Computed values

Calculations on Fe3In in Pm-3m with rSCAN yield a net spin moment of 1.90 μB/atom.